Calculated properties

crystal; symmetry; case; theory; remark; formation energy [eV]
Pd; Fm-3m; neutral N interstitial, 27-atom cell, from the pure elements; vdW-DF-C09; doubtful: it includes the strain energy of another functional's geometry; 0.5